We ran PET-MAD-S 1.6 (machine-learned potential) on Cs2Na3H5 (C2/m) and found that its bulk modulus B is 14 GPa.
We ran G0W0+BSE on LaSeO3F (P-1) (uniaxial strain ε = -3% along [001]) (remark: doubtful) and found that its EB of the lowest-lying direct exciton is 1.723 eV, its photon energy of the first optically allowed exciton resonance is 5.788 eV and its refractive index n at 589 nm with electron-hole interaction is 1.739.
We ran hybrid DFT (HSE06) on CaHOF (R3m) (under biaxial strain of +0.8% in the (0001) plane) and found that its mean atomic volume is 14 A^3/atom.
We ran hybrid DFT (HSE06) on CuGaW2O6 (R3) and found that its density of states N(E) averaged over approximately EF ± 0.2 eV is 0.382 states/eV per atom.